Within DFT (r2SCAN), VPd₉Ga₂ in P4/mmm is found to have an elastic constant (C11) of 224 GPa, an elastic constant (C12) of 156 GPa, an elastic constant (C13) of 153 GPa, an elastic constant (C33) of 212 GPa, an elastic constant (C44) of 86.4 GPa and an elastic constant (C66) of 92.6 GPa.
Within DFT (r2SCAN), Ba₂Au₆GeSi in C2/m is found to have an elastic constant (C11) of 105 GPa, an elastic constant (C12) of 54.9 GPa, an elastic constant (C13) of 57.0 GPa, an elastic constant (C22) of 101 GPa, an elastic constant (C23) of 55.9 GPa and an elastic constant (C33) of 87.5 GPa.
Within DFT (r2SCAN), Sc₆ZnP₂S₃ in C2/m is found to have an elastic constant (C11) of 204 GPa, an elastic constant (C12) of 34.3 GPa, an elastic constant (C13) of 42.3 GPa, an elastic constant (C22) of 178 GPa, an elastic constant (C23) of 79.2 GPa and an elastic constant (C33) of 162 GPa.
Within DFT (r2SCAN), Al5O3N3 in Pmm2 is found to have an elastic constant (C11) of 358 GPa, an elastic constant (C12) of 16.9 GPa, an elastic constant (C13) of 112 GPa, an elastic constant (C22) of 267 GPa, an elastic constant (C23) of 76.2 GPa and an elastic constant (C33) of 188 GPa.
Ca₄CrN₄ in P-1 was studied in DFT (r2SCAN), where its elastic constant (C11) equals 174 GPa, its elastic constant (C12) equals 68.8 GPa, its elastic constant (C13) equals 59.5 GPa, its elastic constant (C22) equals 180 GPa, its elastic constant (C23) equals 71.5 GPa and its elastic constant (C33) equals 139 GPa.
SrDy₂O₄ in Pnma was studied in DFT (r2SCAN), where its elastic constant (C11) equals 169 GPa, its elastic constant (C12) equals 75.6 GPa, its elastic constant (C13) equals 59.7 GPa, its elastic constant (C22) equals 286 GPa, its elastic constant (C23) equals 91.3 GPa and its elastic constant (C33) equals 232 GPa.
Within DFT (r2SCAN), La2Cu4Ga3Al in P-4m2 is found to have an elastic constant (C11) of 166 GPa, an elastic constant (C12) of 37.9 GPa, an elastic constant (C13) of 75.3 GPa, an elastic constant (C33) of 125 GPa, an elastic constant (C44) of 44.7 GPa and an elastic constant (C66) of 30.3 GPa.
Within DFT (r2SCAN), aluminium cyclohexaphosphate (AlP₃O₉) is found to have an elastic constant (C44) of 63.1 GPa, an elastic constant (C55) of 45.4 GPa, an elastic constant (C66) of 36.8 GPa, an elastic constant (C15) of -0.7 GPa, an elastic constant (C25) of -2.0 GPa and an elastic constant (C35) of -9.9 GPa.
Within r2SCAN+rVV10, K₃CeY₂Se₆ in C2/m is found to have an elastic constant (C44) of 26.7 GPa, an elastic constant (C55) of 26.6 GPa, an elastic constant (C66) of 29.8 GPa, an elastic constant (C15) of -9.9 GPa, an elastic constant (C25) of 9.8 GPa and an elastic constant (C35) of 0.0 GPa.
SrBi₂B₄O₁₀ in P-1 was studied in DFT (r2SCAN), where its elastic constant (C45) equals -2.0 GPa, its elastic constant (C46) equals -10.5 GPa and its elastic constant (C56) equals 0.0 GPa.
Within DFT (r2SCAN), Sr₃Si₄ in Immm is found to have an elastic constant (C44) of 33.9 GPa, an elastic constant (C55) of 32.0 GPa and an elastic constant (C66) of 47.7 GPa.
C₁₆H₁₄CdN₄O₂Se₂ in P2₁/c was studied in r2SCAN+rVV10, where its elastic constant (C44) equals 3.6 GPa, its elastic constant (C55) equals 13.8 GPa, its elastic constant (C66) equals 6.7 GPa, its elastic constant (C15) equals 13.2 GPa, its elastic constant (C25) equals -1.2 GPa and its elastic constant (C35) equals 5.0 GPa.